Calculated properties

Q: What does hybrid DFT (HSE06) give for a neutral S vacancy (site 2 of 2) in a sheet of Pt3TeS4Se (36-atom cell) (remark: doubtful)?
A: The conduction band minimum below the vacuum level is 4.13 eV.

Task: estimate the DFT (r2SCAN) result for the (0 1 0) Sc2Ga3AlN6 surface in Cmmm (12.8-Å-thick slab).
Answer: conduction band minimum below the vacuum level 3.04 eV

Task: estimate the HSEsol result for the (1 0 0) Mg3SSe2 surface in Immm (3.8-Å-thick slab).
Answer: conduction band minimum below the vacuum level 3.19 eV

Q: What does DFT (LDA) give for a nanosheet of CdCl2 in R-3m (1L nanosheet)?
A: The conduction band minimum below the vacuum level is 3.71 eV.

Task: estimate the DFT (LDA) result for the (110) surface of RbKBrI in P4/mmm (13.8 Å film).
Answer: conduction band minimum below the vacuum level 2.17 eV

Q: What does MGGAC give for a nanosheet of ordered MoS0.5SeTe0.5 in Cm (thickness of 2 layers) (remark: doubtful)?
A: The conduction band minimum below the vacuum level is 4.60 eV.

Q: What does rVV10 give for the (1 0 0) ordered AgAlS0.5Se1.5 surface in C2 (16.3-Å-thick slab)?
A: The conduction band minimum below the vacuum level is 4.87 eV.

Task: estimate the DFT (PBEsol) result for the (100) surface of Zn5SSe2Te2 in I-4m2 (6.1 Å film).
Answer: conduction band minimum below the vacuum level 3.76 eV